Computed values

rock-salt PrN [Fm-3m] | DFT-r2SCAN | average Bader volume of Pr: 18.5 Å³ | average Bader volume of N: 17.0 Å³
TiRu₆Si₅ [Cmmm] | DFT-r2SCAN | unscreened Drude ħω_p: 2.63 eV | lowest principal unscreened plasma frequency: 2.05 eV | energy of the lowest-lying plasmon: 23.97 eV | solar absorptance at zero transmittance: 53 % | light transmittance τ_v of a 10 nm layer: 26 % | width of the energy range where the principal components of Re ε differ in sign: 0.00 eV
Bi₁₃O₂₀ [I23] | DFT-HSE06 | computed band gap: 1.53 eV
ZrCuSiAs [P4/nmm] | DFT-r2SCAN | As 4s electron count per atom (filled states): 1.6 | centre of gravity of the occupied As 4s states with respect to the Fermi energy: -12.21 eV | As 4p electron count per atom (filled states): 3.9 | centre of gravity of the occupied As 4p states with respect to the Fermi energy: -4.24 eV
K₂VSe₃ [P-1] | r²SCAN+rVV10 | VB1–VB2 splitting in the spin channel of the VBM: 0.00 eV
SrCa₂AlO [P4/mmm] | DFT-r2SCAN | N(E_F): 0.52 per eV per atom
(NF4)(BF4) [Pbcm] | r²SCAN+rVV10 | average Bader volume of B: 1.0 Å³ | average Bader volume of N: 3.3 Å³ | average Bader volume of F: 13.9 Å³
Sc₈P₃Te₃Se [R-3m] | DFT-r2SCAN | Sc 3d PDOS at E_F (states/eV/Sc atom): 0.74 | P 3p PDOS at E_F (states/eV/P atom): 0.048 | Te 5s PDOS at E_F (states/eV/Te atom): 0.004 | Te 5p PDOS at E_F (states/eV/Te atom): 0.078 | Se 4p PDOS at E_F (states/eV/Se atom): 0.034